Computed values

We ran LC-ωPBE-D3(BJ)/SMD//B3LYP-D4 with no outer waters and a literature proton hydration energy on [GeCl3(OH)](aq) + H⁺(aq) + Cl⁻(aq) = [GeCl4](aq) + H2O (remark: not checked against measurements, and ωB97M-V/SMD's mean absolute error on binding constants is 8.1 log units) and found that its log_10 K (25 °C) is 3.3.

We ran LAK on r²SCAN geometries on an O atom (bonded to 1 In and 2 Ga; 2.83 Å from the defect) at an O vacancy holding two H (charge 0; as two H on metals; the missing O was bonded to 1 In, 2 Ga and 1 Zn; nearest metals Zn at 1.9 Å, Ga at 2.0 Å, In at 2.2 Å, Ga at 3.0 Å and Ga at 3.2 Å) in amorphous oxide with a metal composition of In:Ga:Zn = 1:2:1 (remark: such values missed their lab check; a learned potential made the glass; includes a lasting rearrangement of the glass) and found that its ¹⁷O quadrupolar coupling constant C_Q is 4.67 MHz.

We ran r²SCAN+rVV10 on the reaction O-AlCl2* + H2O → O-AlCl(OH)* + HCl (co-reactant's ligand exchange; following O-H* + AlCl3 → O-AlCl2* + HCl; the grafted Al is bonded to one O and one OH of the surface) on amorphous InGaZnO4 with 6.9 OH per nm² (1.16 nm² cell) (remark: one patch of a glass that a learned potential made) and found that its R(H-Cl) in the transition-state geometry, new bond is 1.78 Å, its R(Al-O) in the transition-state geometry, new bond is 1.84 Å, its TS bond length of the O–H bond that is cleaved is 1.07 Å, its TS bond length of the Al–Cl bond that is cleaved is 3.00 Å and its lower bound on the imaginary mode frequency at the first-order saddle point is 27 cm-1.

We ran ωB97M-V/C-PCM//B3LYP-D4 on H2F3⁻ attack on a Si(OH)2F-OSi(OH)3 cluster representing SiO2 with Si–O bond rupture in aqueous medium (3 additional explicit waters, etchant concentration 1 mol/L, associative mechanism, alternative to the lowest-energy path located) (remark: this method missed its lab check) and found that its largest free energy barrier at 25 °C measured from the reactants or any preceding minimum is 39.9 kJ mol⁻¹.

We ran r²SCAN+rVV10 on the reaction [C2H5O]* + Mo(CO)6 → [C2H5O]Mo(CO)5* + CO at a full inhibitor layer of ethanol (bound by EtOH → C2H5O* + ½ H2; 5.9 per nm²) on bare molybdenum(110) (1.54 nm² supercell) (remark: not checked against measurements) and found that its ΔE, separated reactants → adsorbed products is -1.07 eV.

When the reaction Ti(CH3CH(CH3)O)(CH3C(CH3)O)* → Ti(CH3CH(CH3)O)* + CH3C(CH3)O* on Al-terminated Al3Ti(110) is calculated with RPBE//rev-vdW-DF2 (remark: this method puts whole depositions too far uphill; the program warned about an electronic state), the reaction energy for separately adsorbed reactants and products is 0.85 eV.

We ran PBEsol on an ordered alloy with Sc substituting for 1 of 2 Ga atoms in GaN (gallium nitride) [#186] (wurtzite-type, uncharged GaScN2 cell in space group P3m1 with full (0001) monolayers of Sc, [0001] tensile loading with all other stresses relaxed to zero) and found that its true tensile stress at 1% strain is 1.25 GPa, its true tensile stress at 2.5% strain is 3.44 GPa, its true tensile stress at 5% strain is 7.60 GPa, its true tensile stress at 7.5% strain is 12.2 GPa, its true tensile stress at 10% strain is 16.8 GPa and its true tensile stress at 12.5% strain is 21.1 GPa.

When Ce on Al's site in alpha-Al2O3 [R-3c] (charge +1) is calculated with HSE06 (partly with r²SCAN force constants) + T-matrix (remark: not checked against measurements; the defect's scattering is probably a little low; a weak resonance can come from the cell's size), the ν_res for phonon scattering is 2.9 THz.